Computed values

## RbSbBrF3 (space group No. 2), Sn-for-Sb substitution, in the growth that favours it most
r²SCAN with HSE06 band edges results
formation energy with Fermi level in mid gap: 0.65 eV

## BiSb7Te12 (space group No. 12), Bi vacancy, in the growth that favours it most
r²SCAN+rVV10 with HSE06 band edges results
formation energy with Fermi level in mid gap: -0.16 eV

## CsTmZnSe3 (space group No. 63), Zn vacancy, in the growth that favours it most
r²SCAN+rVV10 with HSE06 band edges results
remark: further charges may be stable
formation energy with Fermi level in mid gap: -0.07 eV

## Mg2Zn3SeS4 (space group I-4m2), S vacancy, site 4f at 0 0.5 0.05, in the growth that favours it most
r²SCAN with HSE06 band edges results
remark: further charges may be stable
formation energy with Fermi level in mid gap: 1.81 eV